{"compound": "amorphous InGaO_x (In/Ga = 3/1)", "system": "In atom (bonded to 6 O; 3.58 Å from the defect) at interstitial H (charge -1; as a hydroxyl; nearest metals Ga at 2.4 Å, In at 2.6 Å, In at 2.7 Å, In at 2.8 Å and In at 2.9 Å)", "method": "LAK on r²SCAN geometries", "remark": "such values missed their lab check, which had only other elements; a learned potential made the glass; metals trap two of the electrons, and in HSE06 such forms are almost never as stable as charge +1; includes a lasting rearrangement of the glass", "quadrupole coupling constant C_Q of ¹¹⁵In [MHz]": 148}
{"compound": "amorphous InZnO_x (In/Zn = 1/2)", "system": "In atom (bonded to 6 O at 2.06 to 2.36 Å), defect-free, quenched sample 5", "method": "LAK on r²SCAN geometries", "remark": "such values missed their lab check, which had only other elements; a learned potential made the glass; the sign means little, as η is near 1", "quadrupole coupling constant C_Q of ¹¹⁵In [MHz]": 163}